Task: estimate the r2SCAN+U+rVV10 result for trigonal NiTc2O8 in P-3m1, No. 164.
Answer: electron effective mass for density of states calculations 9.6 m0, NC (300 K) 7.4e+20 per cm³, E(next same-spin CB) − E(lowest CB) 0.00 eV, exchange splitting between the conduction band minima of the two spin channels 0.02 eV, effective mass of holes 5.3 m0 and hole density-of-states effective mass 6.4 m0

Task: estimate the r2SCAN meta-GGA result for orthorhombic Nb4W3Mo in Pmmm, No. 47.
Answer: width of the hyperbolic region 0.00 eV and mean imaginary dielectric constant ε₂ due to interband transitions at wavelengths of 800 to 2500 nm 28

Task: estimate the r2SCAN+rVV10 result for monoclinic BiIn3Te6 in P2_1/m, No. 11.
Answer: dE_g/dP -25.0 meV/GPa, calculated dE_g/d ln V 0.57 eV and incompressibility K 22.7 GPa

Q: What does r2SCAN+rVV10 give for monoclinic Rb2TbSbTe4 in P2/m, No. 10?
A: The electron effective mass m* is 0.26 m0.

Task: estimate the r2SCAN meta-GGA result for FeNi5Pd6 in P2/m.
Answer: calculated bandgap 0.00 eV

Task: estimate the r2SCAN meta-GGA result for monoclinic Fe4Al13 in C2/m, No. 12.
Answer: average partial charge on iron by Bader partitioning -3.78 e and average partial charge on aluminum by Bader partitioning 1.16 e

Task: estimate the r2SCAN meta-GGA result for monoclinic Cs2Pt3O8 in C2/m, No. 12.
Answer: E_form -0.89 eV atom⁻¹

Task: estimate the r2SCAN+U shifted to the HSE06 gap result for rhombohedral CdMn2SnO6 in R3, No. 146.
Answer: calculated excess of the optical onset over the energy gap 0.23 eV, direct-transition absorption onset at α = 10 × 10⁴ cm⁻¹ 1.94 eV, direct absorption coefficient at 589 nm 28 per μm and ideal solar cell efficiency η (thickness L = 0.5 μm, direct absorption) 22.1 %

Q: What does r2SCAN+rVV10 give for tetragonal SrFeC in P4/nmm, No. 129?
A: The color coordinate L* is 73, the colour parameter a* is 3, the CIELAB b* is 16 and the C* is 16.

Task: estimate the r2SCAN meta-GGA result for MgHfPt2 in Fm-3m.
Answer: DOS at the Fermi level (SOC included) 0.45 per eV per atom and cohesive energy with SOC 5.54 eV atom⁻¹

Task: estimate the r2SCAN meta-GGA result for ScZr6Ti2 in C2/c.
Answer: average volume per atom 22.3 Å³ per atom

Q: What does r2SCAN meta-GGA give for tetragonal Sc5PdCu4 in P4/mmm, No. 123?
A: The Sc 3d orbital occupancy per atom is 1.9, the centroid of the occupied Sc 3d PDOS (EF = 0) is -1.99 eV, the Pd 4d orbital occupancy per atom is 9.3, the centroid of the occupied Pd 4d PDOS (EF = 0) is -3.68 eV, the Cu 3d orbital occupancy per atom is 9.7 and the centroid of the occupied Cu 3d PDOS (EF = 0) is -3.36 eV.

Q: What does r2SCAN meta-GGA give for VCr2Fe in F-43m?
A: The magnetization is 0.20 T and the spin polarization at EF is 62 %.

Task: estimate the r2SCAN meta-GGA result for triclinic Na7Al3O8 in P-1, No. 2.
Answer: effective hole mass along a direction tilted 6° from the normal to the b–c plane 11 m0

Q: What does HSE06 hybrid DFT give for trigonal RbInW2O8 in P-3m1, No. 164?
A: The calculated minimum direct band gap is 6.35 eV, the calculated Eg (with SOC) is 6.30 eV and the calculated lowest direct bandgap including spin-orbit interaction is 6.33 eV.

Task: estimate the r2SCAN meta-GGA result for BaAu4Al4 in I4/m.
Answer: color coordinate L* 81, colour parameter a* 2, CIELAB b* 0.00 and C* 2